Simulation summary

rev-vdW-DF2//r2SCAN+rVV10 gives the reaction Ru(acac)2(CO)2 → Ru(acac)(CO)2* + acac* (Ru(acac)2(CO)2 = bis(acetylacetonato)dicarbonylruthenium) on clean TiN(100) (1.78 nm² cell) (remark: r2SCAN+rVV10 missed its lab check on barriers; from a constrained structure, not a true saddle; the adsorbed molecule has a nearly broken bond) a reaction barrier from the adsorbed state of 3.39 eV.
transition-state theory on r2SCAN+rVV10 gives the reaction Hf(NEtMe)4 → Hf(NEtMe)3* + NEtMe* (Hf(NEtMe)4 = tetrakis(ethylmethylamido)hafnium) at a full inhibitor layer of aniline (bound by aniline → C6H6N* + ½ H2; 2.7 per nm²) on pristine W(110) (1.48 nm² cell, gas at 10 Pa) (remark: not checked against measurements; from a constrained structure, not a true saddle; the final products' energy is unknown; the inhibitors move aside, over an unknown barrier; with estimated vibrations) a log10 of net reaction events per site per second at 150 °C, disregarding competing reactions of -38.1, a log10 of net reaction events per site per second at 250 °C, disregarding competing reactions of -32.2 and a log10 of net reaction events per site per second at 350 °C, disregarding competing reactions of -28.1.